First-principles data

Hf2RhGe (P21/m, no. 11) was studied in r²SCAN, where its plasma frequency ωp equals 3.72 eV, its rms band velocity at the Fermi level equals 3.67 ×10⁵ m/s, its ρ0λ product equals 14.1 ×10⁻¹⁶ Ω m², its minimum plasma frequency equals 3.25 eV, its ωp,max equals 3.99 eV and its ρ × λ (best axis) equals 12.7 ×10⁻¹⁶ Ω m².
Within r²SCAN, MgGa8 (I4/mmm, no. 139) is found to have a plasma frequency ωp of 9.09 eV, an rms band velocity at the Fermi level of 12.7 ×10⁵ m/s, a ρ0λ product of 7.99 ×10⁻¹⁶ Ω m², a minimum plasma frequency of 9.07 eV, an ωp,max of 9.13 eV and a ρ × λ (best axis) of 7.82 ×10⁻¹⁶ Ω m².
Within r²SCAN, Mg2HfIn3 (Cmmm, no. 65) is found to have a plasma frequency ωp of 4.34 eV, an rms band velocity at the Fermi level of 7.13 ×10⁵ m/s, a ρ0λ product of 20.0 ×10⁻¹⁶ Ω m², a minimum plasma frequency of 3.86 eV, an ωp,max of 5.01 eV and a ρ × λ (best axis) of 15.9 ×10⁻¹⁶ Ω m².
Within r²SCAN, TiTa6Nb (Amm2) is found to have a plasma frequency ωp of 6.47 eV, an rms band velocity at the Fermi level of 4.56 ×10⁵ m/s, a ρ0λ product of 5.70 ×10⁻¹⁶ Ω m², a minimum plasma frequency of 6.38 eV, an ωp,max of 6.60 eV and a ρ × λ (best axis) of 5.51 ×10⁻¹⁶ Ω m².
RbNaTl4 (P6/mmm, no. 191) was studied in r²SCAN, where its plasma frequency ωp equals 3.56 eV, its rms band velocity at the Fermi level equals 5.86 ×10⁵ m/s, its ρ0λ product equals 23.9 ×10⁻¹⁶ Ω m², its minimum plasma frequency equals 1.91 eV, its ωp,max equals 4.14 eV and its ρ × λ (best axis) equals 18.0 ×10⁻¹⁶ Ω m².
Within r²SCAN, NiRh2Pd2 (P-3m1) is found to have a plasma frequency ωp of 6.07 eV, an rms band velocity at the Fermi level of 4.20 ×10⁵ m/s, a ρ0λ product of 6.63 ×10⁻¹⁶ Ω m², a minimum plasma frequency of 4.63 eV, an ωp,max of 6.68 eV and a ρ × λ (best axis) of 5.30 ×10⁻¹⁶ Ω m².
Within r²SCAN, Ag3Au2In2 (C2/m) is found to have a plasma frequency ωp of 7.36 eV, an rms band velocity at the Fermi level of 12.2 ×10⁵ m/s, a ρ0λ product of 11.4 ×10⁻¹⁶ Ω m², a minimum plasma frequency of 6.96 eV, an ωp,max of 7.75 eV and a ρ × λ (best axis) of 10.4 ×10⁻¹⁶ Ω m².
Within r²SCAN, WPdPt6 (P4/mmm, no. 123) is found to have a plasma frequency ωp of 4.41 eV, an rms band velocity at the Fermi level of 3.93 ×10⁵ m/s, a ρ0λ product of 11.5 ×10⁻¹⁶ Ω m², a minimum plasma frequency of 2.75 eV, an ωp,max of 5.03 eV and a ρ × λ (best axis) of 9.26 ×10⁻¹⁶ Ω m².
Within r²SCAN, Y12Ni6Au (Im-3, no. 204) is found to have a plasma frequency ωp of 1.40 eV, an rms band velocity at the Fermi level of 1.31 ×10⁵ m/s, a ρ0λ product of 36.3 ×10⁻¹⁶ Ω m² and a current spin polarisation P of -21 %.
Within r²SCAN, AcGa (Cmcm) is found to have a plasma frequency ωp of 2.40 eV, an rms band velocity at the Fermi level of 3.56 ×10⁵ m/s, a ρ0λ product of 35.5 ×10⁻¹⁶ Ω m², a minimum plasma frequency of 2.22 eV, an ωp,max of 2.66 eV and a ρ × λ (best axis) of 27.4 ×10⁻¹⁶ Ω m².
SrFeSi (P4/nmm, no. 129) was studied in r2SCAN+rVV10, where its plasma frequency ωp equals 1.35 eV, its rms band velocity at the Fermi level equals 2.18 ×10⁵ m/s, its ρ0λ product equals 61.5 ×10⁻¹⁶ Ω m², its minimum plasma frequency equals 1.18 eV, its ωp,max equals 1.43 eV and its ρ × λ (best axis) equals 55.2 ×10⁻¹⁶ Ω m².
LuAlB4 (Pbam) was studied in r²SCAN, where its plasma frequency ωp equals 4.09 eV, its rms band velocity at the Fermi level equals 7.32 ×10⁵ m/s, its ρ0λ product equals 23.2 ×10⁻¹⁶ Ω m², its minimum plasma frequency equals 3.12 eV, its ωp,max equals 5.44 eV and its ρ × λ (best axis) equals 14.3 ×10⁻¹⁶ Ω m².
Pd4Cu7Ag (P-1, no. 2) was studied in r²SCAN, where its plasma frequency ωp equals 6.21 eV, its rms band velocity at the Fermi level equals 7.96 ×10⁵ m/s, its ρ0λ product equals 10.5 ×10⁻¹⁶ Ω m², its minimum plasma frequency equals 5.95 eV, its ωp,max equals 6.64 eV and its ρ × λ (best axis) equals 9.42 ×10⁻¹⁶ Ω m².
Within r²SCAN, Mg3ZnGa4 (C2/m) is found to have a plasma frequency ωp of 7.18 eV, an rms band velocity at the Fermi level of 10.5 ×10⁵ m/s, a ρ0λ product of 10.5 ×10⁻¹⁶ Ω m², a minimum plasma frequency of 5.95 eV, an ωp,max of 8.48 eV and a ρ × λ (best axis) of 8.00 ×10⁻¹⁶ Ω m².
Sc2Co3Sn (P63/mmc) was studied in r²SCAN, where its plasma frequency ωp equals 2.71 eV, its rms band velocity at the Fermi level equals 2.91 ×10⁵ m/s, its ρ0λ product equals 22.0 ×10⁻¹⁶ Ω m², its minimum plasma frequency equals 2.21 eV, its ωp,max equals 3.51 eV and its ρ × λ (best axis) equals 14.7 ×10⁻¹⁶ Ω m².
Within r²SCAN, In3Ga4 (I4/mmm, no. 139) is found to have a plasma frequency ωp of 9.76 eV, an rms band velocity at the Fermi level of 14.1 ×10⁵ m/s, a ρ0λ product of 7.65 ×10⁻¹⁶ Ω m², a minimum plasma frequency of 8.37 eV, an ωp,max of 10.38 eV and a ρ × λ (best axis) of 6.84 ×10⁻¹⁶ Ω m².
Sc2TiIr3 (P4/mmm, no. 123) was studied in r²SCAN, where its plasma frequency ωp equals 4.44 eV, its rms band velocity at the Fermi level equals 5.37 ×10⁵ m/s, its ρ0λ product equals 14.2 ×10⁻¹⁶ Ω m², its minimum plasma frequency equals 2.87 eV, its ωp,max equals 6.53 eV and its ρ × λ (best axis) equals 6.73 ×10⁻¹⁶ Ω m².
Y2Sc4Ga3N3 (C2/c, no. 15) was studied in r²SCAN, where its plasma frequency ωp equals 1.83 eV, its rms band velocity at the Fermi level equals 3.28 ×10⁵ m/s, its ρ0λ product equals 51.9 ×10⁻¹⁶ Ω m², its minimum plasma frequency equals 1.13 eV, its ωp,max equals 2.12 eV and its ρ × λ (best axis) equals 40.3 ×10⁻¹⁶ Ω m².
Th4GeAsTe2 (P2/m, no. 10) was studied in r2SCAN+rVV10, where its plasma frequency ωp equals 3.54 eV, its rms band velocity at the Fermi level equals 4.46 ×10⁵ m/s, its ρ0λ product equals 18.8 ×10⁻¹⁶ Ω m², its minimum plasma frequency equals 2.92 eV, its ωp,max equals 3.86 eV and its ρ × λ (best axis) equals 17.0 ×10⁻¹⁶ Ω m².
Within r²SCAN, Zr4W2Al3C3 (C2/c) is found to have a plasma frequency ωp of 2.47 eV, an rms band velocity at the Fermi level of 3.34 ×10⁵ m/s, a ρ0λ product of 29.2 ×10⁻¹⁶ Ω m², a minimum plasma frequency of 1.75 eV, an ωp,max of 2.96 eV and a ρ × λ (best axis) of 21.2 ×10⁻¹⁶ Ω m².
NiIr4 (R-3m, no. 166) was studied in r²SCAN, where its plasma frequency ωp equals 8.05 eV, its rms band velocity at the Fermi level equals 5.85 ×10⁵ m/s, its ρ0λ product equals 4.86 ×10⁻¹⁶ Ω m², its minimum plasma frequency equals 7.08 eV, its ωp,max equals 8.49 eV and its ρ × λ (best axis) equals 4.47 ×10⁻¹⁶ Ω m².
Within r2SCAN+rVV10, Y4ZrSb5 (I4/mmm, no. 139) is found to have a plasma frequency ωp of 2.78 eV, an rms band velocity at the Fermi level of 5.74 ×10⁵ m/s, a ρ0λ product of 37.6 ×10⁻¹⁶ Ω m², a minimum plasma frequency of 2.16 eV, an ωp,max of 3.04 eV and a ρ × λ (best axis) of 32.2 ×10⁻¹⁶ Ω m².
Rb2K3US6 (C2/m) was studied in r2SCAN+rVV10, where its plasma frequency ωp equals 0.64 eV, its rms band velocity at the Fermi level equals 0.85 ×10⁵ m/s, its ρ0λ product equals 109 ×10⁻¹⁶ Ω m², its minimum plasma frequency equals 0.40 eV, its ωp,max equals 0.90 eV and its ρ × λ (best axis) equals 60.0 ×10⁻¹⁶ Ω m².
Y4N3 (Pm-3m) was studied in r²SCAN, where its plasma frequency ωp equals 3.27 eV, its rms band velocity at the Fermi level equals 4.34 ×10⁵ m/s and its ρ0λ product equals 22.2 ×10⁻¹⁶ Ω m².